Calculated properties

When the (001) face of Ag<sub>3</sub>FeV<sub>2</sub>O<sub>8</sub> (space group C2/c) (against: water) is calculated with band alignment (HSE06, as a correction to r²SCAN+U), the margin for making hydrogen at pH 7 by HSE06 is 0.33 eV, the margin for making oxygen at pH 7 by HSE06 is 1.26 eV and the limiting margin for splitting neutral water by HSE06 is 0.33 eV.